DFT results

formula  case  functional  remark  result
amorphous oxide with a metal composition of In:Ga:Zn = 3:2:1  O atom (bonded to 1 In and 2 Ga; 2.93 Å from the defect) at interstitial H (charge +1; as a hydroxyl; nearest metals Ga at 2.3 Å, Zn at 2.5 Å, Ga at 2.7 Å, In at 2.7 Å and Ga at 3.0 Å)  r2SCAN meta-GGA  such values missed their lab check; a learned potential made the glass  ¹⁷O quadrupolar coupling constant C_Q 5.00 MHz; EFG tensor asymmetry 0.68
amorphous oxide with a metal composition of In:Ga:Zn = 1:3:2  O atom (bonded to 2 In, 1 Ga and 1 Zn; 3.12 Å from the defect) at interstitial H (charge -1; as H on metal; nearest metals Zn at 1.8 Å, In at 2.0 Å, Zn at 2.0 Å, Ga at 3.1 Å and Zn at 3.6 Å)  r2SCAN meta-GGA  such values missed their lab check; a learned potential made the glass; usually not the lowest form at this charge; includes a lasting rearrangement of the glass  ¹⁷O quadrupolar coupling constant C_Q 2.53 MHz; EFG tensor asymmetry 0.58
amorphous indium zinc oxide with an atomic In:Zn ratio of 1:2  O atom (bonded to 2 In and 2 Zn at 1.97 to 2.28 Å), defect-free, quenched sample 5  LAK on r2SCAN geometries  such values missed their lab check; a learned potential made the glass  ¹⁷O quadrupolar coupling constant C_Q -3.01 MHz
amorphous gallium zinc oxide with an atomic Ga:Zn ratio of 2:1  O atom (bonded to 3 Ga and 1 Zn at 1.91 to 2.10 Å), defect-free, quenched sample 3  LAK on r2SCAN geometries  such values missed their lab check; a learned potential made the glass; the sign means little, as η is near 1  ¹⁷O quadrupolar coupling constant C_Q 2.61 MHz
amorphous oxide with a metal composition of In:Ga:Zn = 4:2:3  O atom (bonded to 3 In; 3.66 Å from the defect) at an O vacancy with one H 2.7 Å away (charge -1; as H on metal; the missing O was bonded to 1 In, 1 Ga and 1 Zn; the metals nearest to the vacant site are Zn at 1.8 Å, In at 1.8 Å, In at 2.8 Å, In at 2.9 Å and Ga at 3.1 Å)  HSE06 on r2SCAN geometries  such values missed their lab check; a learned potential made the glass; metals trap two of the electrons, and in HSE06 such forms are almost never as stable as charge +1; the sign means little, as η is near 1  ¹⁷O quadrupolar coupling constant C_Q -4.28 MHz
amorphous oxide with a metal composition of In:Ga:Zn = 10:1:1  O atom (bonded to 4 In; 2.56 Å from the defect) at interstitial H (charge -1; as H on metal; nearest metals Ga at 1.6 Å, In at 2.9 Å, In at 3.1 Å, Zn at 3.2 Å and In at 3.3 Å)  LAK on r2SCAN geometries  such values missed their lab check; a learned potential made the glass; the structure isn't a minimum in HSE06; usually not the lowest form at this charge  ¹⁷O quadrupolar coupling constant C_Q -2.69 MHz
amorphous indium gallium oxide with an atomic In:Ga ratio of 2:1  O atom (bonded to 2 In and 1 Ga; 2.48 Å from the defect) at interstitial H (charge -1; as a hydroxyl; nearest metals In at 2.4 Å, In at 2.5 Å, In at 2.5 Å, In at 2.9 Å and Ga at 3.2 Å)  HSE06 on r2SCAN geometries  such values missed their lab check; a learned potential made the glass; it may ionize in a larger cell; metals trap two of the electrons, and in HSE06 such forms are almost never as stable as charge +1; includes a lasting rearrangement of the glass  ¹⁷O quadrupolar coupling constant C_Q 5.85 MHz
amorphous oxide with a metal composition of In:Ga:Zn = 2:3:1  O atom (bonded to 2 In and 1 Ga at 1.84 to 2.19 Å), defect-free, quenched sample 7  LAK on r2SCAN geometries  such values missed their lab check; a learned potential made the glass  ¹⁷O quadrupolar coupling constant C_Q 5.01 MHz
amorphous oxide with a metal composition of In:Ga:Zn = 2:1:3  O atom (bonded to 1 In, 1 Ga and 2 Zn; 3.69 Å from the defect) at interstitial H (charge -1; as H on metal; nearest metals Zn at 1.6 Å, In at 1.9 Å, Zn at 2.4 Å, Zn at 2.5 Å and Ga at 2.9 Å)  LAK on r2SCAN geometries  such values missed their lab check; a learned potential made the glass; usually not the lowest form at this charge; the sign means little, as η is near 1  ¹⁷O quadrupolar coupling constant C_Q -3.03 MHz
amorphous oxide with a metal composition of In:Ga:Zn = 1:4:1  O atom (bonded to 2 In and 1 Ga; 3.95 Å from the defect) at an O vacancy with one H 2.5 Å away (charge +1; as H on metal; the missing O was bonded to 3 Ga; the metals nearest to the vacant site are Ga at 1.8 Å, Ga at 2.2 Å, Ga at 2.3 Å, Zn at 2.8 Å and Ga at 3.1 Å)  HSE06 on r2SCAN geometries  such values missed their lab check; a learned potential made the glass  ¹⁷O quadrupolar coupling constant C_Q 5.64 MHz
amorphous gallium zinc oxide with an atomic Ga:Zn ratio of 1:1  O atom (bonded to 1 Ga and 3 Zn; 3.20 Å from the defect) at an O vacancy (charge +2; the missing O was bonded to 3 Ga; nearest metals Ga at 1.8 Å, Ga at 1.8 Å, Ga at 2.3 Å, Zn at 3.3 Å and Zn at 3.4 Å)  HSE06 on r2SCAN geometries  such values missed their lab check; a learned potential made the glass; includes a lasting rearrangement of the glass  ¹⁷O quadrupolar coupling constant C_Q -2.48 MHz
amorphous In-Ga oxide (In:Ga = 1:1)  O atom (bonded to 2 In and 1 Ga; 3.36 Å from the defect) at an O vacancy (charge +2; the missing O was bonded to 3 In and 1 Ga; nearest metals In at 2.3 Å, Ga at 2.4 Å, In at 2.6 Å, In at 2.8 Å and In at 3.8 Å)  LAK on r2SCAN geometries  such values missed their lab check; a learned potential made the glass  ¹⁷O quadrupolar coupling constant C_Q 3.11 MHz
amorphous oxide with a metal composition of In:Ga:Zn = 5:1:3  O atom (bonded to 3 In and 1 Zn; 2.77 Å from the defect) at an O vacancy holding one H (charge -1; as H on metal; the missing O was bonded to 3 In and 1 Zn; nearest metals In at 1.6 Å, In at 2.0 Å, Zn at 2.1 Å, In at 2.7 Å and In at 3.4 Å)  LAK on r2SCAN geometries  such values missed their lab check; a learned potential made the glass; it may ionize in a larger cell; metals trap two of the electrons, and in HSE06 such forms are almost never as stable as charge +1; the sign means little, as η is near 1  ¹⁷O quadrupolar coupling constant C_Q -2.44 MHz
amorphous indium zinc oxide with an atomic In:Zn ratio of 2:1  O atom (bonded to 3 In and 1 Zn; 2.87 Å from the defect) at interstitial H (charge -1; as H on metal; nearest metals Zn at 1.7 Å, In at 2.1 Å, In at 2.2 Å, In at 3.0 Å and In at 3.0 Å)  HSE06 on r2SCAN geometries  such values missed their lab check; a learned potential made the glass; usually not the lowest form at this charge  ¹⁷O quadrupolar coupling constant C_Q -1.96 MHz
amorphous In-Zn oxide (In:Zn = 1:1)  O atom (bonded to 4 In at 2.11 to 2.27 Å) (the higher in coupling of 2 such), defect-free, quenched sample 6  r2SCAN with semicore states  such values missed their lab check; a learned potential made the glass  ¹⁷O quadrupolar coupling constant C_Q 1.92 MHz
amorphous oxide with a metal composition of In:Ga:Zn = 1:3:6  O atom (bonded to 1 Ga and 3 Zn; 3.50 Å from the defect) at interstitial H (charge +1; as a hydroxyl; nearest metals Zn at 2.5 Å, Ga at 2.7 Å, In at 2.8 Å, Zn at 3.0 Å and Zn at 3.1 Å)  LAK on r2SCAN geometries  such values missed their lab check; a learned potential made the glass  ¹⁷O quadrupolar coupling constant C_Q -1.85 MHz